Task: estimate the r²SCAN with semicore states result for an O atom (bonded to 1 In and 3 Zn at 2.00 to 2.18 Å) in a-InGaZnO4 (cooling rate 3 K/ps) (defect-free quenched configuration #5) (remark: such values missed their lab check; a learned potential made the glass).
Answer: ¹⁷O quadrupolar coupling constant C_Q 2.56 MHz

Task: estimate the r²SCAN with semicore states result for an O atom (bonded to 2 In and 1 Ga at 1.85 to 2.09 Å) in amorphous In-Ga oxide (In:Ga = 1:2) (defect-free, quenched sample 2) (remark: such values missed their lab check; a learned potential made the glass).
Answer: ¹⁷O quadrupolar coupling constant C_Q 6.37 MHz